{"formula": "interstitial H in amorphous In-Ga-Sn-Zn oxide (In:Ga:Sn:Zn = 2:1:1:2)", "case": "mean over sites", "xc": "DD-PBE0", "remark": "a learned potential made the glass; not checked against measurements; some of its traps are shallow in r2SCAN, and may ionise in a larger cell", "energy of a hydroxyl with two nearby trapped electrons relative to the hydride in charge state -1 [eV]": -0.52}